DFT results

compound, space group, system, method, remark, result
Sr2Fe2OS2F2, I4/mmm, +2% uniaxial strain along [100], GGA-PBE, doubtful, spin polarisation near the Fermi level -53.00 %
ordered Sc0.6Al0.4N, R-3m, -4.5% biaxial strain in the (0001) plane, GGA-PBE, -, calculated bandgap energy 0.2 eV